DFT (PBE) gives Bi₃Zr₅As (P6₃/mcm) an average DOS within approximately ±0.4 eV of the Fermi level of 0.619 states/eV per atom. revPBE gives WMo6C7 (Cm) (-2% biaxial strain in the (100) plane) an average DOS within approximately ±0.4 eV of the Fermi level of 0.213 states/eV per atom. DFT (PBE) predicts that Fe3PtPdNi (Amm2) (-0.8% uniaxial strain along [100]) has an average DOS within approximately ±0.4 eV of the Fermi level of 0.773 states/eV per atom, a spin polarization around the Fermi energy of -50.41 %, a maximum site-projected spin moment of 2.905 μ_B, a strain energy of 0.705 meV per atom and a uniaxial stress σ (positive in tension) of -2.059 GPa. DFT (PBEsol) gives Ti₆CN₅ (P2/m) an average DOS within approximately ±0.4 eV of the Fermi level of 0.376 states/eV per atom. DFT (PBEsol) predicts that SnInTa₂S₄ (P6̄m2) (+0.75% uniaxial strain along [0001]) has an average DOS within approximately ±0.4 eV of the Fermi level of 0.348 states/eV per atom, a strain energy of 0.517 meV per atom and a uniaxial stress σ (positive in tension) of 1.134 GPa. rev-vdW-DF2 predicts that WTaTiN₃ (Pm) (at 1.5 GPa) has an average DOS within approximately ±0.4 eV of the Fermi level of 0.202 states/eV per atom. DFT (PBE) gives TaNbN₂ (P6̄m2) (-1.5% biaxial strain in the (0001) plane) (remark: doubtful) an average DOS within approximately ±0.4 eV of the Fermi level of 0.174 states/eV per atom. r2SCAN meta-GGA gives TaSi5C6 (P3m1) an average DOS within approximately ±0.4 eV of the Fermi level of 0.177 states/eV per atom. LAK gives W3VSi8 (C2/m) an average DOS within approximately ±0.4 eV of the Fermi level of 0.226 states/eV per atom. DFT (PBEsol) gives ZnNi₂La (P6₃/mmc) (-1.2% biaxial strain in the (0001) plane) an average DOS within approximately ±0.4 eV of the Fermi level of 0.617 states/eV per atom, a strain energy of 2.814 meV per atom and a mean in-plane stress (negative in compression) of -2.296 GPa. r2SCAN meta-GGA gives Cr₃P (I4̄2m) an average DOS within approximately ±0.4 eV of the Fermi level of 0.984 states/eV per atom. DFT (PBEsol) gives PbSiGe₂ (P3m1) (on the lattice of SnSiGe2) an average DOS within approximately ±0.4 eV of the Fermi level of 0.158 states/eV per atom. r2SCAN meta-GGA gives FeCuMg₁₄O₁₆ (P4/mmm) an average DOS within approximately ±0.4 eV of the Fermi level of 0.091 states/eV per atom and a maximum site-projected spin moment of 3.692 μ_B. DFT (PBEsol) predicts that Nb₄TiZrN₆ (C2) (+0.8% biaxial strain in the (001) plane) has an average DOS within approximately ±0.4 eV of the Fermi level of 0.410 states/eV per atom, a strain energy of 1.933 meV per atom and a mean in-plane stress (negative in compression) of 3.608 GPa. PBE+D3(BJ) predicts that Pt₄S₃Se₃Te₂ (Pm) (+3% uniaxial strain along [100]) (remark: doubtful) has an average DOS within approximately ±0.4 eV of the Fermi level of 0.252 states/eV per atom. DFT (PBE) gives Ni₄YBa₂O₈ (Cmmm) an average DOS within approximately ±0.4 eV of the Fermi level of 0.581 states/eV per atom, a spin polarization around the Fermi energy of -30.87 % and a maximum site-projected spin moment of 0.385 μ_B. DFT (PBE) predicts that MoWNb₂Se₈ (Pmm2) (-2.25% uniaxial strain along [001], other dimensions held) (remark: doubtful: the average over energy may be far from the value at the Fermi level itself, and can even change the other way) has an average DOS within approximately ±0.4 eV of the Fermi level of 0.467 states/eV per atom. DFT (PBE) gives HfWSTe₃ (P3̄m1) (on the lattice of WMoSTe3) an average DOS within approximately ±0.4 eV of the Fermi level of 0.467 states/eV per atom. DFT-LDA gives CsK2 (P63/mmc) (-2% biaxial strain in the (0001) plane) an average DOS within approximately ±0.4 eV of the Fermi level of 0.825 states/eV per atom and a mean in-plane stress (negative in compression) of -0.171 GPa. r2SCAN meta-GGA predicts that HfMo2N3 (P-3m1) has an average DOS within approximately ±0.4 eV of the Fermi level of 0.342 states/eV per atom. DFT (PBEsol) gives NiCoSi₄ (C2/m) (+3% uniaxial strain along [001], other dimensions held) an average DOS within approximately ±0.4 eV of the Fermi level of 0.213 states/eV per atom. DFT-LDA gives Cu2SSe (P3m1) (+0.75% biaxial strain in the (0001) plane) an average DOS within approximately ±0.4 eV of the Fermi level of 0.308 states/eV per atom, a strain energy of 1.062 meV per atom and a mean in-plane stress (negative in compression) of 1.489 GPa. DFT (PBEsol) gives TaGeSi (Pmc2₁) an average DOS within approximately ±0.4 eV of the Fermi level of 0.419 states/eV per atom. PBE+D3 predicts that AuIn (P3m1) (-1% biaxial strain in the (0001) plane) has an average DOS within approximately ±0.4 eV of the Fermi level of 0.339 states/eV per atom.